DFT results

Rb2CdSnTe4 (space group I-42m), (100) surface, 13.1 Å film
functional: HISS
electron affinity: 3.88 eV

La2STe2 (space group Cmc21), (010) surface, 8.8 Å film
functional: vdW-DF3-opt1
calculated band gap: 1.37 eV

orthorhombic YLuS₃ (space group #63), (1 1 0) facet, 10.7-Å-thick slab
functional: PET-MAD-S 1.6 (machine-learned potential)
surface energy: 1.09 J/m2

hexagonal AlTiSiN (space group #186), (11-20) facet, 4.2-Å-thick slab
functional: r2SCAN meta-GGA
remark: doubtful: a label or description may not fit the structure that was computed
distance between the film's outermost nuclei: 3.397 Å

rhombohedral Sc₄RhCo₂Zn (space group #166), substitutional platinum impurity at the rhodium site, 1/4 substitution
functional: SevenNet-l3i5 (machine-learned potential)
substitution energy: -0.51 eV

orthorhombic Mo₅WGe₆Si₆ (space group #38)
functional: HSE06 hybrid DFT
density of states within about 0.4 eV of the Fermi level: 0.079 states/eV per atom

orthorhombic Pb₃ZnSTe₃ (space group #38)
functional: GGA-PBEsol
remark: doubtful
static dielectric constant: 43.2

Y6CoSn2 (space group P31m)
functional: GGA-PBEsol
remark: doubtful: the average over energy may be far from the value at the Fermi level itself, and can even change the other way
density of states within about 0.4 eV of the Fermi level: 1.242 states/eV per atom

cubic TiTaFeCo (space group #216), neutral tantalum-on-iron antisite defect, 32-atom simulation cell
functional: r2SCAN+rVV10
density of states within about 0.4 eV of the Fermi level: 0.619 states/eV per atom
spin polarisation near the Fermi level: 55.26 %
largest spin moment on one atom: 1.399 μB

cubic indium mononitride (space group #216), substitutional rhodium impurity at the indium site, 1/16 substitution
functional: GGA-PBEsol
substitution energy: 3.11 eV

triclinic Mg₂CdHgTe₂Se₂ (space group #1)
functional: r2SCAN meta-GGA
hole mass (harmonic mean over directions): 0.337 m_e
shear modulus (Hill average): 14.86 GPa
Young's modulus (Hill average): 40.05 GPa
energy of mixing from Mg2CdHgTe4 and Mg2CdHgSe4 in the I-4 structure: 7.303 meV/atom
Poisson's ratio (Hill average): 0.348
longitudinal speed of sound in a polycrystal: 3.499 km/s

rhombohedral NbSn₂S₆ (space group #148), two-dimensional crystal, 2 ML
functional: r2SCAN+D3(BJ)
cleavage energy: 0.24 J/m2

rhombohedral Mg₄Au₃In (space group #166)
functional: r2SCAN meta-GGA
formation energy: -0.48 eV/atom

monoclinic Cd₃Zn₅S₅Se₃ (space group #8)
functional: HSE06 hybrid DFT
calculated widest gap near the Fermi level: 2.278 eV
calculated gap between filled and empty levels: 2.278 eV

trigonal Zr₂N (space group #164)
functional: HSE06 hybrid DFT
density of states within about 0.2 eV of the Fermi level: 0.685 states/eV per atom
mean Fermi velocity: 3.342 10⁵ m/s

A15 V₃Au
functional: GGA-PBEsol
lattice constant a: 4.808 Å
experiment: a = 4.88 Å (A15)